## monoclinic Pb4SSe2Te [C2/m], uniaxial strain ∥ [010]: -1%
DFT (PBEsol) results
remark: doubtful: the gap is so narrow that the bands may be inverted
average electron effective mass: 0.11 m_0

## hexagonal WMo3S8 [P-6m2], (0001) in-plane biaxial strain of -1%
PBE+D3(BJ) results
average electron effective mass: 0.54 m_0

## Zn2SeS [P3m1]
GLLB-SC results
average electron effective mass: 0.16 m_0

## LaScBr4Cl2 [Pm], -0.75% uniaxial strain along [001]
r2SCAN meta-GGA results
remark: doubtful: the cell may not be fully relaxed
average electron effective mass: 2.22 m_0